DFT results

BP (boron phosphide) in P6₃/mmc by rVV10 -> formation energy -0.07 eV per atom; vs experiment: BP (phase not stated): formation enthalpy -27.6 kcal/mol (298 K, crystalline, fluorine bomb calorimetry)
Sn₂AlCr₂ in Cmce by DFT-PBE -> formation energy 0.12 eV per atom
PbCaHf2O6 in P4/mmm by DFT-r2SCAN (remark: doubtful) -> formation energy -3.10 eV per atom
Mn₃Ba₂F₁₀ in C2/m by PBE+U -> formation energy -3.45 eV per atom
GaInNAs in R3m by DFT-PBE -> formation energy 0.21 eV per atom
InCuF₄ in Cmmm by MS2 (remark: doubtful: it includes the strain energy of another functional's geometry) -> formation energy -1.79 eV per atom
ZrSnS4, sheet by PET-OMat-S (machine-learned potential) -> formation energy -0.92 eV per atom
Al₈RuLa₂ in P4/mmm by DFT-PBE -> formation energy -0.40 eV per atom
monoclinic hafnia by DFT-r2SCAN -> formation energy -3.93 eV per atom; vs experiment: formation enthalpy -1140 kJ/mol (monoclinic, 298 K)
ordered AlSeCl₀.₅Br₀.₅ in Pmm2 by PBE+D3(BJ) -> formation energy -1.08 eV per atom
ZrTiVN3 in P3m1 by DFT-PBEsol -> formation energy -1.61 eV per atom
PbSi₂Ge₃ in Cm by PET-OMAD-S (machine-learned potential) -> formation energy 0.17 eV per atom